DFT results

r2SCAN meta-GGA run on trigonal HgZnSeTe (No. 156) finished: atomic volume = 29 Å³ per atom
HSE06 hybrid DFT run on cubic radium oxide (RaO) (No. 216) finished: atomic volume = 28 Å³ per atom
PET-OMat-S+D3(BJ) (machine-learned potential) run on triclinic SnIn₅Sb₂AsTe (No. 1) finished: atomic volume = 34 Å³ per atom
r2SCAN meta-GGA run on C4H8N2S4 (C2/m) finished: electron effective mass = 1.52 mₑ
r2SCAN meta-GGA run on trigonal Zr₃Hf₂N₄ (No. 164) finished: calculated bandgap energy = 0.0 eV
r2SCAN meta-GGA run on Pt5Zn3 (Cmmm) finished: largest Pt–ligand distance in the first coordination shell = 2.829 Å
HSE06+D3(BJ) run on trigonal Al₂CdGeO₆ (No. 164), using the ZnAl₂GeO₆ cell parameters finished: calculated minimum direct band gap = 0.781 eV
evGW0@r2SCAN run on cubic NiCdRbCsF₆ (No. 216), FM spin arrangement finished: calculated bandgap energy = 6.5 eV
PET-MAD-S 1.6 (machine-learned potential) run on monoclinic CdKFBrCl (No. 8) finished: polycrystalline shear wave velocity = 1.343 km s⁻¹, Debye temperature (elastic) = 151.8 K
r2SCAN meta-GGA run on tetragonal Pb₄CoRu₃La₂ (No. 115) finished: calculated bandgap energy = 0.0 eV
HSE12s+SOC run on CrOs3 (Pmmn) finished: calculated bandgap energy = 0.0 eV
r2SCANh run on In7GaSe5S3 (P3m1) finished: calculated bandgap energy = 1.3 eV